Relaxed structures from a DFT study of Ge on Si's site next to a vacancy of C in SiC (P63mc)

They can include metastable forms and reference structures, such as a clean host or a free molecule. Learned potentials proposed many of the starting structures, and made any amorphous part.

A periodic cell (C79GeSi79, charge -2), relaxed in HSE06:
159
Lattice="-6.1558 10.6622 0 7.6948 -2.6655 -10.0772 -12.3116 -5.3311 0" pbc="T T T"
Si -6.126 -5.358 -10.056
Si -7.689 -2.676 -10.072
Si -4.616 -2.666 -10.07
Si -6.174 0.009 -10.072
Si -3.084 0 -10.073
Si 3.098 -0.012 -10.074
Si -7.704 2.686 -10.067
Si -4.626 2.672 -10.069
Si -1.539 2.656 -10.071
Si -3.067 5.329 -10.073
Si 0.012 5.313 -10.072
Si 4.678 -2.684 -10.049
Si -10.613 2.574 -10.023
C -6.166 -5.315 -8.188
C -2.995 -5.232 -8.217
C 1.575 -2.667 -8.189
C 4.713 -2.693 -8.166
C -7.701 -2.648 -8.185
C -4.621 -2.649 -8.184
C -1.515 -2.633 -8.189
C -9.296 0.021 -8.216
C -6.186 0.018 -8.188
C -3.093 -0.002 -8.184
C 0.008 -0.002 -8.189
C 3.098 -0.016 -8.185
C -1.563 2.634 -8.183
C 1.538 2.639 -8.191
C -7.783 2.705 -8.207
C -4.651 2.668 -8.18
C -0.039 5.247 -8.191
C -6.139 5.348 -8.192
C -3.074 5.323 -8.184
Si -9.723 1.968 -7.794
Si -6.156 -3.552 -7.554
Si -3.063 -3.522 -7.564
Si 0.017 -3.545 -7.564
Si -4.644 -0.875 -7.556
Si -1.536 -0.875 -7.56
Si 1.555 -0.891 -7.562
Si 4.657 -0.909 -7.552
Si -7.754 -0.838 -7.574
Si -6.252 1.805 -7.571
Si -3.109 1.769 -7.555
Si -0.004 1.77 -7.561
Si 3.085 1.77 -7.563
Si -4.622 4.448 -7.56
Si -1.551 4.41 -7.556
Si 1.53 4.431 -7.579
Si -7.698 4.46 -7.58
Si -3.022 7.101 -7.554
Ge -4.523 -6.319 -7.534
Si 0.147 7.003 -7.485
C -7.686 -6.223 -5.656
C -9.236 -3.553 -5.668
C -6.166 -3.537 -5.658
C -3.082 -3.538 -5.667
C -10.789 -0.886 -5.677
C -7.719 -0.865 -5.673
C -4.629 -0.876 -5.657
C -1.541 -0.882 -5.664
C 1.543 -0.889 -5.668
C -9.307 1.82 -5.714
C -6.189 1.79 -5.671
C -3.093 1.775 -5.657
C -0.004 1.775 -5.666
C -4.624 4.445 -5.662
C -1.547 4.427 -5.655
C -7.708 4.463 -5.673
C -6.156 7.113 -5.668
C -3.077 7.103 -5.662
C -12.343 1.759 -5.59
C -10.78 4.484 -5.54
Si -7.705 -2.643 -5.05
Si -9.266 0.056 -5.087
Si -7.759 2.672 -5.088
Si 1.536 2.677 -5.052
Si -9.224 -5.332 -5.046
Si -6.158 -5.312 -5.015
Si -4.623 -2.658 -5.041
Si -1.544 -2.663 -5.048
Si -6.177 0.016 -5.049
Si -3.081 0.002 -5.032
Si 0.003 0 -5.042
Si -13.855 2.659 -5.022
Si -10.792 2.678 -5.01
Si -4.641 2.665 -5.046
Si -1.545 2.654 -5.03
Si -9.241 5.349 -5.019
Si -6.168 5.332 -5.047
Si -3.079 5.325 -5.039
Si -0.011 5.324 -5.021
Si -4.612 7.993 -5.048
C -9.227 -5.331 -3.163
C -10.772 -2.654 -3.169
C -7.697 -2.655 -3.158
C -9.241 0.017 -3.17
C -6.154 0.007 -3.153
C 0.014 -0.009 -3.161
C -7.707 2.672 -3.168
C -4.618 2.661 -3.152
C -6.155 5.329 -3.155
C -3.073 5.322 -3.15
C -7.699 7.99 -3.166
C -4.608 7.988 -3.166
C -4.617 -2.663 -3.148
C -12.314 -0.01 -3.131
C -3.063 -0.003 -3.137
C -1.533 2.648 -3.136
C -13.859 2.67 -3.131
C -10.786 2.671 -3.114
C -12.324 5.343 -3.126
C -9.225 5.341 -3.128
Si -10.758 -4.431 -2.539
Si -7.701 -4.432 -2.512
Si -12.308 -1.782 -2.509
Si -9.233 -1.759 -2.536
Si -6.156 -1.772 -2.523
Si -3.072 -1.782 -2.515
Si -13.85 0.889 -2.511
Si -10.775 0.892 -2.512
Si -7.7 0.898 -2.533
Si -4.605 0.884 -2.512
Si -1.506 0.868 -2.484
Si -6.162 3.548 -2.529
Si -3.072 3.544 -2.514
Si -15.396 3.559 -2.512
Si -12.321 3.562 -2.502
Si -9.238 3.555 -2.514
Si -10.774 6.221 -2.51
Si -7.689 6.218 -2.511
Si -4.613 6.212 -2.523
Si -6.153 8.866 -2.54
C -10.728 -4.41 -0.684
C -6.154 8.826 -0.688
C -12.302 -1.778 -0.618
C -9.217 -1.758 -0.642
C -6.143 -1.776 -0.627
C -1.461 0.847 -0.569
C -13.85 0.89 -0.618
C -10.769 0.888 -0.616
C -7.678 0.891 -0.631
C -4.579 0.874 -0.614
C -9.232 3.547 -0.617
C -6.145 3.541 -0.629
C -3.057 3.536 -0.622
C -15.402 3.562 -0.623
C -12.32 3.558 -0.61
C -13.845 6.229 -0.625
C -10.77 6.216 -0.614
C -7.69 6.201 -0.62
C -4.606 6.197 -0.635
C -9.221 8.872 -0.621
Si -10.749 -2.655 -0.007
Si -7.689 -2.658 -0.003
Si -9.221 0.008 -0.001
Si -6.132 -0.001 -0.002
Si -7.687 2.663 -0.001
Si -6.146 5.318 -0.001
Si -4.63 7.982 0

A periodic cell (C79GeSi79, charge -1, net moment 1 μB), relaxed in HSE06:
159
Lattice="-6.1558 10.6622 0 7.6948 -2.6655 -10.0772 -12.3116 -5.3311 0" pbc="T T T"
Si -4.555 2.924 -10.01
Si -3.258 5.126 -10.012
C -6.159 -5.336 -8.193
C -3.081 -5.33 -8.192
C -7.69 -2.661 -8.193
C -4.616 -2.66 -8.193
C -1.541 -2.659 -8.191
C 1.539 -2.669 -8.185
C 4.61 -2.682 -8.189
C -9.234 0.002 -8.19
C -6.151 0.014 -8.193
C -3.074 0.014 -8.192
C 0.003 0 -8.189
C 3.079 -0.003 -8.192
C -10.778 2.661 -8.189
C -7.697 2.666 -8.192
C -1.531 2.662 -8.175
C 1.544 2.663 -8.189
C -6.158 5.337 -8.19
C -0.005 5.322 -8.186
C -4.628 2.676 -8.131
C -3.089 5.332 -8.132
Si -4.619 -6.222 -7.561
Si -6.154 -3.554 -7.564
Si -3.079 -3.551 -7.562
Si -0.003 -3.553 -7.556
Si -7.689 -0.882 -7.565
Si -4.613 -0.876 -7.565
Si -1.541 -0.882 -7.559
Si 1.539 -0.892 -7.559
Si 4.613 -0.9 -7.566
Si -9.234 1.78 -7.559
Si 0.003 1.776 -7.556
Si 3.083 1.776 -7.561
Si -7.69 4.442 -7.566
Si 1.538 4.441 -7.559
Si -0.005 7.099 -7.557
Si -6.155 1.783 -7.548
Si -3.08 1.787 -7.549
Si -4.623 4.447 -7.519
Si -1.546 4.438 -7.547
Si -3.081 7.101 -7.544
C -7.699 -6.223 -5.678
C -9.231 -3.554 -5.667
C -6.157 -3.552 -5.676
C -3.076 -3.555 -5.672
C -10.771 -0.889 -5.662
C -7.693 -0.886 -5.669
C -4.616 -0.882 -5.678
C -1.539 -0.889 -5.663
C 1.538 -0.89 -5.663
C -12.312 1.776 -5.66
C -9.234 1.779 -5.664
C -6.158 1.774 -5.655
C -3.073 1.775 -5.651
C 0.006 1.773 -5.657
C -10.771 4.443 -5.671
C -7.68 4.435 -5.684
C -6.156 7.108 -5.66
C -4.617 4.446 -5.633
C -1.535 4.439 -5.65
C -3.076 7.113 -5.646
Si -9.22 5.324 -5.058
Si -6.157 -5.328 -5.047
Si -10.769 -2.667 -5.038
Si -7.692 -2.665 -5.043
Si -4.618 -2.665 -5.048
Si -1.543 -2.668 -5.038
Si -12.309 0 -5.035
Si -9.231 0.003 -5.04
Si -6.153 -0.002 -5.039
Si -3.08 -0.005 -5.033
Si 0 -0.003 -5.037
Si 3.079 -0.002 -5.043
Si -13.847 2.672 -5.031
Si -10.773 2.672 -5.039
Si -7.69 2.665 -5.041
Si -4.616 2.662 -5.032
Si -1.535 2.661 -5.032
Si -6.155 5.329 -5.033
Si -3.073 5.333 -5.028
Si -4.617 7.997 -5.033
C -9.244 -5.328 -3.155
C -7.698 -2.662 -3.157
C -4.622 -2.615 -3.192
C -9.234 0.005 -3.151
C -6.157 -0.002 -3.152
C -10.769 2.678 -3.151
C -7.68 2.653 -3.153
C -12.362 5.315 -3.191
C -9.147 5.284 -3.214
C -7.699 7.988 -3.15
C -10.774 -2.665 -3.149
C -12.306 0.004 -3.146
C -3.076 -0.011 -3.14
C -0.005 -0.005 -3.148
C -13.843 2.672 -3.138
C -4.608 2.658 -3.142
C -1.535 2.66 -3.142
C -6.133 5.326 -3.148
C -3.064 5.332 -3.139
C -4.618 7.998 -3.144
Si -10.78 -4.444 -2.519
Si -7.699 -4.44 -2.523
Si -12.311 -1.775 -2.517
Si -9.235 -1.773 -2.52
Si -6.153 -1.78 -2.522
Si -3.1 -1.802 -2.51
Si -13.84 0.9 -2.514
Si -10.77 0.903 -2.518
Si -7.688 0.885 -2.52
Si -4.616 0.877 -2.516
Si -1.546 0.877 -2.514
Si -6.147 3.549 -2.519
Si -15.388 3.561 -2.519
Si -12.304 3.59 -2.51
Si -9.21 3.551 -2.534
Si -3.072 3.552 -2.516
Si -7.676 6.203 -2.532
Si -4.605 6.219 -2.516
Si -6.165 8.878 -2.516
Ge -10.725 6.194 -2.415
C -10.791 -4.441 -0.624
C -12.326 -1.776 -0.623
C -9.261 -1.756 -0.625
C -6.188 -1.774 -0.633
C -13.83 0.933 -0.62
C -10.78 0.919 -0.623
C -7.693 0.889 -0.623
C -4.62 0.874 -0.622
C -1.569 0.852 -0.62
C -6.143 3.547 -0.625
C -15.39 3.568 -0.625
C -9.212 3.551 -0.638
C -3.073 3.561 -0.622
C -12.255 3.698 -0.613
C -7.665 6.206 -0.636
C -4.605 6.222 -0.623
C -13.887 6.251 -0.633
C -9.32 8.76 -0.613
C -6.174 8.876 -0.621
Si -10.786 -2.661 -0.003
Si -7.722 -2.646 -0.01
Si -3.119 -0.074 0.001
Si -15.373 0.018 -0.002
Si -12.31 0.014 -0.002
Si -9.242 0.019 -0.003
Si -6.158 -0.013 0
Si -1.55 2.648 -0.002
Si -13.816 2.74 -0.002
Si -10.767 2.715 -0.006
Si -7.686 2.667 -0.002
Si -4.61 2.657 -0.002
Si -15.394 5.341 -0.004
Si -9.218 5.335 -0.016
Si -6.143 5.322 -0.002
Si -7.724 7.968 -0.003
Si -4.618 7.999 -0.002
Si -6.17 10.652 -0.001

A periodic cell (C79GeSi79), relaxed in HSE06:
159
Lattice="-6.1558 10.6622 0 7.6948 -2.6655 -10.0772 -12.3116 -5.3311 0" pbc="T T T"
Si 4.613 -2.663 -10.07
Si -6.181 -0.015 -10.054
Si 3.081 -0.006 -10.068
Si -7.721 2.652 -10.055
Si -4.638 2.654 -10.056
Si 4.607 2.66 -10.076
Si 3.065 5.324 -10.069
C -6.141 -5.322 -8.189
C -3.064 -5.327 -8.199
C -7.699 -2.666 -8.189
C -4.607 -2.655 -8.198
C -1.533 -2.662 -8.198
C 1.542 -2.665 -8.192
C 4.622 -2.651 -8.17
C -9.238 -0.002 -8.177
C -6.168 -0.003 -8.174
C -3.069 0.007 -8.192
C 0.006 0.001 -8.191
C 3.094 -0.003 -8.168
C -10.774 2.664 -8.19
C -7.705 2.657 -8.175
C -4.618 2.666 -8.173
C -1.545 2.672 -8.211
C 1.539 2.665 -8.187
C -6.147 5.335 -8.193
C -3.076 5.328 -8.209
C 0 5.334 -8.189
Si -4.599 -6.218 -7.578
Si 0.004 -3.553 -7.562
Si -6.146 -3.538 -7.578
Si -3.069 -3.549 -7.569
Si -4.611 -0.874 -7.569
Si -1.533 -0.886 -7.561
Si 1.547 -0.889 -7.554
Si -3.074 1.783 -7.559
Si -0.004 1.78 -7.567
Si 3.079 1.776 -7.551
Si -7.681 4.44 -7.569
Si -4.611 4.446 -7.559
Si -1.54 4.444 -7.568
Si 1.535 4.442 -7.553
Si -3.074 7.109 -7.562
Si 0.001 7.111 -7.551
Si -7.701 -0.894 -7.542
Si 4.65 -0.87 -7.52
Si -9.242 1.775 -7.542
Si -6.159 1.776 -7.549
C -9.226 -3.556 -5.655
C -6.126 -3.501 -5.697
C -3.065 -3.546 -5.674
C -10.772 -0.888 -5.659
C -4.602 -0.851 -5.685
C -1.529 -0.883 -5.667
C 1.558 -0.887 -5.659
C -12.308 1.787 -5.656
C -6.154 1.779 -5.658
C -3.067 1.79 -5.664
C 0.003 1.781 -5.668
C -10.713 4.443 -5.697
C -7.657 4.436 -5.686
C -4.601 4.449 -5.665
C -1.532 4.45 -5.669
C -6.149 7.11 -5.667
C -3.066 7.122 -5.664
C -7.611 -6.171 -5.57
C -7.695 -0.896 -5.644
C -9.242 1.781 -5.644
Si -4.592 -2.61 -5.073
Si -9.175 5.326 -5.074
Si -9.215 -5.326 -5.017
Si -5.983 -5.231 -5.029
Si -10.769 -2.666 -5.039
Si -7.681 -2.684 -5.03
Si -1.53 -2.659 -5.044
Si -12.309 0.007 -5.039
Si -9.235 -0.001 -5.03
Si -6.153 0.003 -5.039
Si -3.065 0.017 -5.043
Si 0.009 0.004 -5.04
Si -13.837 2.679 -5.018
Si -10.781 2.688 -5.029
Si -7.692 2.666 -5.038
Si -4.612 2.669 -5.04
Si -1.532 2.675 -5.04
Si -6.138 5.332 -5.042
Si -3.067 5.337 -5.038
Si -4.614 7.997 -5.04
C -4.598 -2.565 -3.203
C -6.168 -0.006 -3.151
C -3.072 0.018 -3.153
C -0.012 0 -3.15
C -7.706 2.657 -3.15
C -4.623 2.659 -3.15
C -9.14 5.298 -3.204
C -6.144 5.323 -3.152
C -7.696 8 -3.156
C -4.643 7.979 -3.151
C -9.287 -5.363 -3.137
C -7.651 -2.78 -3.139
C -10.771 -2.673 -3.149
C -12.316 0.008 -3.149
C -9.241 -0.005 -3.144
C -13.905 2.635 -3.138
C -1.534 2.674 -3.15
C -10.849 2.762 -3.138
C -3.082 5.32 -3.148
Ge -10.827 6.19 -2.773
Si -10.793 -4.447 -2.511
Si -12.306 -1.771 -2.519
Si -9.218 -1.817 -2.518
Si -6.156 -1.789 -2.53
Si -3.067 -1.758 -2.526
Si -13.864 0.873 -2.51
Si -10.798 0.923 -2.518
Si -7.7 0.885 -2.522
Si -4.622 0.883 -2.52
Si -1.541 0.898 -2.52
Si -15.436 3.527 -2.512
Si -6.162 3.549 -2.518
Si -3.083 3.548 -2.519
Si -9.243 3.561 -2.53
Si -7.677 6.223 -2.528
Si -4.62 6.208 -2.518
Si -6.167 8.883 -2.52
Si -7.719 -4.636 -2.433
Si -12.491 3.63 -2.432
C -10.828 6.19 -0.679
C -10.785 -4.446 -0.619
C -12.31 -1.776 -0.625
C -9.232 -1.782 -0.63
C -6.163 -1.781 -0.637
C -13.861 0.88 -0.618
C -10.776 0.894 -0.629
C -7.696 0.888 -0.628
C -4.62 0.886 -0.622
C -1.544 0.888 -0.623
C -15.406 3.545 -0.617
C -12.339 3.535 -0.569
C -6.156 3.55 -0.619
C -3.081 3.55 -0.622
C -9.24 3.551 -0.636
C -13.881 6.205 -0.569
C -7.705 6.219 -0.633
C -4.625 6.215 -0.622
C -9.24 8.884 -0.628
C -6.163 8.882 -0.624
Si -10.771 -2.667 -0.006
Si -7.698 -2.668 -0.001
Si -12.312 0.003 -0.005
Si -9.234 0 -0.011
Si -6.158 -0.005 -0.005
Si -0.009 -0.005 0.001
Si -10.776 2.665 0
Si -7.698 2.664 -0.004
Si -1.539 2.666 -0.002
Si -9.258 5.329 -0.038
Si -6.165 5.328 -0.001
Si -10.787 7.98 -0.036
Si -7.703 7.994 -0.003

A periodic cell (C79GeSi79, charge +2), relaxed in HSE06:
159
Lattice="-6.1558 10.6622 0 7.6948 -2.6655 -10.0772 -12.3116 -5.3311 0" pbc="T T T"
Si 0.006 -5.311 -10.068
Si -1.533 -2.662 -10.075
Si 1.542 -2.658 -10.075
Si -6.173 -0.007 -10.068
Si -3.058 -0.005 -10.068
Si 0.007 -0.001 -10.074
Si -7.709 2.654 -10.068
Si -1.531 2.656 -10.066
Si -3.083 5.343 -10.066
Si 3.07 5.327 -10.075
Si -4.622 2.663 -10.044
C -6.154 -5.33 -8.187
C -3.073 -5.33 -8.189
C -7.696 -2.662 -8.19
C -4.614 -2.662 -8.189
C -1.537 -2.665 -8.189
C 1.54 -2.664 -8.187
C 4.617 -2.668 -8.188
C -9.234 0 -8.188
C -6.156 0.002 -8.188
C -3.076 0.003 -8.189
C 0.001 0.001 -8.187
C 3.078 0.002 -8.188
C -10.771 2.663 -8.19
C -7.693 2.665 -8.189
C -4.623 2.663 -8.176
C -1.539 2.665 -8.184
C 1.538 2.667 -8.19
C -6.153 5.331 -8.189
C -3.078 5.332 -8.184
C -0.001 5.33 -8.189
Si -4.606 -6.226 -7.591
Si -3.073 -3.551 -7.562
Si 0.002 -3.551 -7.556
Si -6.156 -3.541 -7.591
Si -7.697 -0.885 -7.559
Si -4.615 -0.882 -7.562
Si -1.535 -0.888 -7.556
Si 1.537 -0.889 -7.558
Si 4.61 -0.893 -7.589
Si -9.232 1.774 -7.559
Si -3.075 1.778 -7.551
Si 0.001 1.777 -7.555
Si 3.074 1.78 -7.564
Si -7.688 4.441 -7.562
Si -4.615 4.445 -7.551
Si -1.538 4.443 -7.556
Si 1.538 4.442 -7.559
Si -3.08 7.109 -7.556
Si 0 7.103 -7.564
Si -6.158 1.776 -7.549
C -7.696 -6.22 -5.653
C -9.233 -3.551 -5.665
C -3.077 -3.553 -5.666
C -6.154 -3.54 -5.661
C -10.771 -0.887 -5.663
C -7.692 -0.887 -5.663
C -4.616 -0.881 -5.672
C -1.537 -0.888 -5.663
C 1.545 -0.887 -5.661
C -12.309 1.776 -5.665
C -9.232 1.779 -5.663
C -6.155 1.778 -5.661
C -3.077 1.778 -5.661
C 0.001 1.778 -5.661
C -10.76 4.437 -5.661
C -7.687 4.44 -5.672
C -4.614 4.445 -5.661
C -1.538 4.443 -5.662
C -6.153 7.109 -5.662
C -3.074 7.113 -5.66
Si -6.146 -5.326 -5.282
Si -7.708 -2.657 -5.051
Si -4.602 -2.646 -5.058
Si 3.069 0.012 -5.05
Si -10.772 2.65 -5.051
Si -9.21 5.334 -5.058
Si -1.534 -2.663 -5.041
Si -9.234 0 -5.044
Si -6.153 0.005 -5.04
Si -3.074 0.004 -5.041
Si 0.001 0.002 -5.042
Si -7.69 2.666 -5.04
Si -4.614 2.667 -5.038
Si -1.539 2.666 -5.039
Si 1.534 2.669 -5.043
Si -6.151 5.333 -5.04
Si -3.076 5.331 -5.041
Si 0 5.325 -5.043
Si -4.616 7.998 -5.039
Si -1.533 7.984 -5.05
C -9.212 -5.337 -3.157
C -10.77 -2.665 -3.151
C -7.682 -2.665 -3.158
C -4.642 -2.627 -3.182
C -12.31 0.002 -3.151
C -9.228 0.003 -3.153
C -6.156 0.009 -3.152
C -3.078 -0.002 -3.152
C 0.006 -0.003 -3.151
C -13.845 2.689 -3.157
C -10.766 2.676 -3.158
C -7.688 2.66 -3.152
C -4.614 2.669 -3.15
C -9.213 5.29 -3.182
C -6.158 5.331 -3.151
C -3.076 5.339 -3.151
C -7.7 7.993 -3.151
C -1.538 2.666 -3.15
C -4.614 7.999 -3.15
Si -10.785 -4.434 -2.513
Si -7.803 -4.368 -2.46
Si -12.315 -1.779 -2.519
Si -9.248 -1.768 -2.512
Si -3.073 -1.774 -2.516
Si -6.157 -1.749 -2.514
Si -13.849 0.874 -2.513
Si -10.772 0.871 -2.512
Si -7.688 0.892 -2.516
Si -4.613 0.894 -2.519
Si -1.538 0.889 -2.52
Si -12.301 3.423 -2.459
Si -15.398 3.55 -2.508
Si -9.21 3.539 -2.514
Si -6.151 3.554 -2.518
Si -3.076 3.555 -2.519
Ge -10.806 6.2 -2.524
Si -7.69 6.222 -2.516
Si -4.619 6.221 -2.517
Si -6.157 8.883 -2.517
C -10.772 -4.443 -0.625
C -12.309 -1.776 -0.624
C -9.232 -1.777 -0.624
C -6.155 -1.773 -0.626
C -13.85 0.891 -0.624
C -10.771 0.89 -0.624
C -7.693 0.889 -0.624
C -4.616 0.89 -0.625
C -1.539 0.887 -0.625
C -15.393 3.553 -0.623
C -12.312 3.557 -0.618
C -9.231 3.553 -0.626
C -6.155 3.554 -0.624
C -3.077 3.556 -0.624
C -13.848 6.218 -0.619
C -10.791 6.21 -0.573
C -7.702 6.217 -0.626
C -4.62 6.22 -0.624
C -9.239 8.88 -0.626
C -6.159 8.883 -0.624
Si -10.772 -2.664 -0.002
Si -12.31 0 -0.002
Si -3.08 -0.001 -0.006
Si -0.004 -0.004 -0.005
Si -4.617 2.667 -0.005
Si -1.539 2.665 -0.012
Si -6.158 5.329 -0.001
Si -3.083 5.331 -0.005
Si -7.698 7.994 0

A periodic cell (C79GeSi79, charge +1, net moment 1 μB), relaxed in HSE06:
159
Lattice="-6.1558 10.6622 0 7.6948 -2.6655 -10.0772 -12.3116 -5.3311 0" pbc="T T T"
Si 0.001 -5.321 -10.073
Si 4.614 -2.664 -10.076
Si -6.177 -0.011 -10.063
Si -3.068 -0.003 -10.073
Si 3.08 -0.002 -10.075
Si -7.715 2.653 -10.063
Si -4.629 2.659 -10.055
Si 3.068 5.326 -10.073
C -6.147 -5.326 -8.188
C -3.069 -5.329 -8.193
C -7.696 -2.664 -8.189
C -4.611 -2.659 -8.193
C -1.535 -2.663 -8.193
C 1.542 -2.665 -8.19
C 4.621 -2.658 -8.178
C -9.235 0 -8.183
C -6.161 0 -8.183
C -3.072 0.005 -8.191
C 0.004 0.001 -8.19
C 3.087 -0.001 -8.177
C -10.772 2.664 -8.189
C -7.698 2.661 -8.183
C -4.619 2.665 -8.179
C -1.542 2.669 -8.199
C 1.539 2.666 -8.189
C -6.15 5.334 -8.191
C -3.076 5.33 -8.198
C 0 5.333 -8.19
Si -4.604 -6.221 -7.58
Si 0.003 -3.551 -7.559
Si -6.151 -3.542 -7.58
Si -3.071 -3.55 -7.565
Si -7.698 -0.89 -7.552
Si -4.612 -0.878 -7.566
Si -1.534 -0.887 -7.559
Si 1.543 -0.889 -7.557
Si 4.633 -0.88 -7.551
Si -9.237 1.775 -7.552
Si -6.158 1.777 -7.551
Si -3.074 1.781 -7.557
Si -0.001 1.779 -7.562
Si 3.077 1.779 -7.557
Si -7.684 4.441 -7.566
Si -4.612 4.446 -7.557
Si -1.538 4.444 -7.563
Si 1.537 4.442 -7.557
Si -3.076 7.11 -7.56
Si 0.001 7.107 -7.558
C -9.23 -3.553 -5.66
C -6.141 -3.521 -5.675
C -3.071 -3.55 -5.669
C -10.771 -0.887 -5.661
C -7.693 -0.891 -5.654
C -4.609 -0.866 -5.679
C -1.533 -0.885 -5.665
C 1.551 -0.887 -5.661
C -12.308 1.781 -5.661
C -9.235 1.78 -5.654
C -6.154 1.779 -5.661
C -3.072 1.784 -5.664
C 0.002 1.779 -5.666
C -10.737 4.44 -5.676
C -7.672 4.438 -5.679
C -4.608 4.447 -5.664
C -1.535 4.447 -5.666
C -6.151 7.11 -5.665
C -3.07 7.117 -5.663
C -7.651 -6.194 -5.609
Si -6.07 -5.281 -5.125
Si -4.597 -2.628 -5.065
Si -9.192 5.33 -5.066
Si -9.229 -5.323 -5.036
Si -7.695 -2.668 -5.041
Si -1.532 -2.661 -5.043
Si -9.234 0 -5.038
Si -6.153 0.005 -5.04
Si -3.069 0.011 -5.043
Si 0.005 0.003 -5.042
Si -13.841 2.665 -5.036
Si -10.775 2.667 -5.041
Si -7.69 2.666 -5.04
Si -4.613 2.669 -5.04
Si -1.535 2.67 -5.04
Si 1.538 2.667 -5.042
Si -6.144 5.332 -5.042
Si -3.071 5.334 -5.041
Si 0.002 5.331 -5.041
Si -4.614 7.997 -5.04
C -10.771 -2.669 -3.15
C -4.619 -2.59 -3.192
C -12.313 0.005 -3.15
C -6.162 0.002 -3.152
C -3.075 0.009 -3.153
C -0.004 -0.001 -3.151
C -7.696 2.658 -3.152
C -4.618 2.664 -3.151
C -1.536 2.67 -3.15
C -9.171 5.293 -3.193
C -6.149 5.327 -3.152
C -3.079 5.328 -3.151
C -7.697 7.997 -3.154
C -4.627 7.99 -3.151
C -9.255 -5.349 -3.149
C -7.669 -2.719 -3.148
C -9.235 -0.001 -3.149
C -13.877 2.657 -3.149
C -10.806 2.715 -3.148
Ge -10.809 6.199 -2.644
Si -7.772 -4.483 -2.452
Si -10.791 -4.44 -2.513
Si -12.311 -1.775 -2.519
Si -9.235 -1.79 -2.515
Si -6.157 -1.766 -2.522
Si -3.068 -1.764 -2.521
Si -13.857 0.872 -2.512
Si -10.784 0.895 -2.515
Si -7.694 0.889 -2.519
Si -4.618 0.889 -2.519
Si -1.54 0.894 -2.52
Si -15.415 3.539 -2.511
Si -12.385 3.508 -2.452
Si -9.225 3.549 -2.522
Si -6.156 3.552 -2.518
Si -3.079 3.551 -2.519
Si -7.681 6.223 -2.522
Si -4.618 6.215 -2.518
Si -6.161 8.884 -2.519
C -10.778 -4.445 -0.622
C -12.31 -1.776 -0.625
C -9.232 -1.779 -0.627
C -6.159 -1.777 -0.632
C -13.855 0.886 -0.622
C -10.773 0.891 -0.626
C -7.694 0.889 -0.626
C -4.617 0.888 -0.623
C -1.541 0.888 -0.624
C -15.398 3.549 -0.621
C -12.324 3.546 -0.596
C -9.234 3.552 -0.632
C -6.154 3.552 -0.622
C -3.078 3.553 -0.623
C -13.864 6.213 -0.596
C -10.807 6.201 -0.631
C -7.702 6.218 -0.63
C -4.621 6.218 -0.624
C -9.239 8.883 -0.627
C -6.161 8.883 -0.624
Si -10.772 -2.665 -0.003
Si -12.311 0.001 -0.003
Si -9.231 0.002 -0.004
Si -6.155 0.002 -0.002
Si -0.006 -0.004 -0.002
Si -7.692 2.664 -0.001
Si -1.539 2.666 -0.006
Si -9.241 5.326 -0.015
Si -6.161 5.329 -0.001
Si -3.085 5.328 -0.001
Si -10.781 7.995 -0.014
Si -7.7 7.995 -0.002
